{"compound": "cubic NbRbCsI6", "space_group": "F-43m", "method": "WC", "density of states within about 0.4 eV of the Fermi level [states/eV per atom]": 0.725}
{"compound": "Mn7PdN2", "space_group": "P4/mmm", "system": "Cl substituting for N, 1 in 8", "method": "DFT-PBEsol", "remark": "doubtful", "density of states within about 0.4 eV of the Fermi level [states/eV per atom]": 0.939, "spin polarisation near the Fermi level [%]": -19.47, "net spin moment of the cell [μB]": 25.39, "largest spin moment on one atom [μB]": 2.993}
{"compound": "rhombohedral CuSr2Si", "space_group": "R3m", "system": "point defect K_Sr (site 2 of 2), 1 in every 26 substituted", "method": "DFT-PBEsol", "density of states within about 0.4 eV of the Fermi level [states/eV per atom]": 0.679}
{"compound": "Ga5N2P2Sb", "space_group": "Cm", "system": "neutral P vacancy (site 2 of 2), 30-atom cell", "method": "DFT-r2SCAN", "density of states within about 0.4 eV of the Fermi level [states/eV per atom]": 0.150}